Simulation summary

Calculations on argon at the Σ5 (310)[001] symmetric tilt grain boundary in bcc molybdenum (A = 0.78 nm² per solute) with RPBE (remark: the same calculation in r2SCAN missed its lab check) yield a segregation energy from a substitutional site in bulk Mo (negative if bound) (most stable site) of -1.60 eV.
With RPBE, we obtain for Sn at the Mo/TiN coincidence phase boundary, (110) plane of Mo against the N-terminated (111) plane of TiN (solute coverage 1 atom per 0.98 nm², 14:13 coincidence cell, 0.8° rotation, TiN strained 0.2% and -2.7%) (remark: not checked against measurements; an idealized interface, with no sites tried inside the TiN) a segregation energy from a substitutional site in bulk Mo (negative if bound) (most stable site) of -0.39 eV.